Computed values

ordered Sn0.125Si0.875 (Amm2) (+2.25% uniaxial strain along [001]) was studied in PBEsol, where its E_strained − E_unstrained equals 3.438 meV per atom and its stress along the uniaxial loading direction (positive for tension) equals 2.290 GPa.

ordered CdSe0.6Te0.4 (Imm2) (-0.8% biaxial strain in the (010) plane) was studied in bond-order (force field), where its E_strained − E_unstrained equals 0.847 meV per atom and its average in-plane stress (σ_xx + σ_yy)/2 (tensile > 0) equals -0.563 GPa.